Task: estimate the r²SCAN+rVV10 result for the reaction MoOCl4 → MoOCl3* + Cl* (opening one of the surface's Si-O bonds) on amorphous SiO2 with 4.1 Si-CH3 per nm² (1.45 nm² cell) (remark: this method missed its lab check on barriers; a higher saddle may lie on the way; may include the release of crowding strain; one patch of a glass that a learned potential made; the slab may have a lower form).
Answer: activation barrier (from the adsorbed state) 1.34 eV and transition-state energy (relative to the separated reactants) 0.75 eV

Task: estimate the r²SCAN with HSE06 band edges result for a C atom occupying an O lattice site in wurtzite BeO (space group P63mc) (remark: an unsure finite-size correction; the carriers may be the host's own; a charge may not be stable; the host's gap may be too narrow).
Answer: transition level above valence band (+6/+4) 0.70 eV and transition level below conduction band (+6/+4) 8.87 eV

Q: What does LAK on r²SCAN geometries give for a Zn atom (bonded to 4 O; 3.35 Å from the defect) at an O vacancy holding one H (charge +1; as H on metal; the missing O was bonded to 2 In and 1 Zn; nearest metals Zn at 1.8 Å, In at 2.1 Å, Zn at 2.7 Å, In at 2.7 Å and Zn at 2.9 Å) in a-InZnO (In:Zn = 1:3) (remark: such values missed their lab check; a learned potential made the glass; includes a lasting rearrangement of the glass)?
A: The quadrupole coupling C_Q of ⁶⁷Zn is -22.5 MHz.

Q: What does B2GP-PLYP-D3(BJ)//ωB97X-D3(BJ) give for gaseous LaF (name: lanthanum monofluoride) (remark: not a one-electron transition, so may not be a spectrum's first strong band)?
A: The vertical ionization energy is 5.65 eV.

Task: estimate the r²SCAN on HSE06 geometries result for Ge on Si's site next to interstitial Si in diamond cubic Si (space group Fd-3m) (charge +1, spin 1/2, about Cs symmetry, nucleus: Ge with 4 Si at 2.39 to 2.43 Å, part of the defect, 3.09 Å from the atom with the most spin) (remark: this charge is never the stable one; the isotropic part lacks core polarization).
Answer: isotropic ⁷³Ge hyperfine coupling a -8.94 MHz and axial ⁷³Ge hyperfine coupling b (A∥ = a + 2b) -0.58 MHz

Q: What does GGA-PBEsol give for B-steps, running along a close-packed direction with triangular microfacets, on the (111) surface of Rh (space group Fm-3m) (no reconstruction, monolayer-high, from the (221) vicinal surface with 7.7 Å wide terraces)?
A: The lowering of the step energy by relaxation (per period) is 92 meV, the number of missing neighbours per period (within 3.20 Å, beyond the terraces') is 2, the step period is 2.67 Å and the step height is 2.18 Å.

Q: What does scalar-relativistic CCSD(T) give for a free pair of neutral copper and technetium atoms (lowest-energy spin-unrestricted solution found) (remark: unlike r2SCAN's)?
A: The net number of unpaired spins (0.5 Å apart) is 0.00.

Q: What does optB88-vdW//r²SCAN+rVV10 give for the reaction [CH3O3S]* + Hf(NMe2)4 → NMe2* + [CH3O3S]Hf(NMe2)3 (Hf(NMe2)4 = tetrakis(dimethylamido)hafnium) at a full inhibitor layer of methanesulfonic acid (bound by MeSO3H + NH2* → CH3SO3* + NH3; 3.4 per nm²), less one molecule per cell, on a-Si3N4 surface bearing 4.3 NH2 groups and 4.3 NH groups per nm² (1.16 nm² periodic slab model) (remark: not checked against measurements; its edge-sharing tetrahedra may be unusually reactive; one patch of a glass that a learned potential made; the separated products may be too high; the slab has a lower form)?
A: The reaction energy (from the separated reactants to the separated products) is -0.54 eV.

Q: What does r²SCAN+rVV10 give for ZnEt2 adsorbed on fluorinated monoclinic HfO2(001), with 7.6 bridging F per nm² (molecular adsorbate, areal density 0.95 nm⁻²) (remark: one of several forms of this termination; the surface is metastable, as it has a lower form)?
A: The shortest bond from adsorbate C to surface Hf is 2.64 Å, the shortest bond from adsorbate H to surface Hf is 2.34 Å, the shortest bond from adsorbate Zn to surface O is 2.06 Å and the largest change in Zn-C bond length on adsorption is 0.092 Å.

Task: estimate the RPBE//rev-vdW-DF2 result for the reaction NCCN* → CCN* + N* on Ru(10-15) (remark: not checked against measurements).
Answer: reaction energy (each species adsorbed separately) -1.38 eV

Task: estimate the transition-state theory on rev-vdW-DF2//r²SCAN+rVV10 result for bis(ethylcyclopentadienyl)ruthenium adsorbed on a full inhibitor layer of (dimethylamino)trimethylsilane (bound by SiMe3(NMe2) + H* → SiC3H9* + C2H7N; 2.8 per nm²) on Cu2O(100) with 5.6 bridging OH per 100 Å² (model for the native oxide on copper) (in-plane cell area 1.43 nm², pressure of the gas 10 Pa) (remark: not checked against measurements; with estimated vibrations).
Answer: log10 of the equilibrium fractional coverage by the intact molecule, ignoring reactions (250 °C) -9.1

Q: What does r²SCAN give for nickel silicide (NiSi) (space group Pnma) (MnP-type, b < a < c, uniaxial compression along [100], all other stress components relaxed)?
A: The stiffness of the softest long-wavelength acoustic wave (at 12% compressive strain) is 39.4 GPa.

Task: estimate the ωB97M-V//ωB97X-D3(BJ) result for the gas-phase dissociation SiMeCl2⁺ → SiMeCl⁺ + Cl (remark: not checked against measurements).
Answer: dissociation energy at 0 K 4.68 eV

Q: What does LAK + Boltzmann transport with a constant mean free path give for IrCuAl2 intermetallic (space group Cmme) (DFT-r2SCAN optimised structure, a_0 < c_0 < b_0) (remark: not checked against measurements)?
A: The transverse orbital magnetoresistance Δρ/ρ (averaged over three axes, with field times mean free path at 100 T nm) is 0.79 %, the transverse orbital magnetoresistance Δρ/ρ (averaged over three axes, with field times mean free path at 1000 T nm) is 44 %, the longitudinal orbital magnetoresistance Δρ/ρ (averaged over three axes, with field times mean free path at 100 T nm) is 0.32 % and the longitudinal orbital magnetoresistance Δρ/ρ (averaged over three axes, with field times mean free path at 1000 T nm) is 7.1 %.

Q: What does B3LYP-D4/C-PCM give for the fourth transition state in the aqueous cleavage of the Si-O bond of Si(OSi(OH)3)F2-OSi(OH)3 (a cluster model of SiO2) by F⁻ (3 further explicit waters, etchant at 1 mol/L, associative path; at this point: H transfer)?
A: The Si-O distance (bond to the leaving group) is 1.735 Å and the magnitude of the imaginary frequency is 514 cm-1.

Q: What does DD-PBE0 give for O interstitial defect in a low-density amorphous InGaZnO4 network (4.75 g cm⁻³) (at a site where it rests at charge 0 as a peroxide ion, with O bonded to Ga at 1.90 Å, In at 2.28 Å, and O bonded to Zn at 2.15 Å, In at 2.25 Å, In at 2.26 Å, Fermi level at the conduction band minimum, against ½O2) (remark: a learned potential made the glass; not checked against measurements, and a related check on crystals missed; one site in one model)?
A: The formation energy (charge 0) is 0.84 eV.